Computed values

w-AlN, Mg-H pair (Mg<sub>Al</sub>–H<sub>i</sub>), charge +1, spin 1/2, about Cs symmetry, nucleus: Al with 4 N at 1.89 Å, 2.9 Å from the atom with the most spin
functional: DD-PBE0 on HSE06 geometries
quadrupole coupling eQVzz/h of ²⁷Al: 1.00 MHz
net spin on the atom (in its Voronoi cell): -0.004 electrons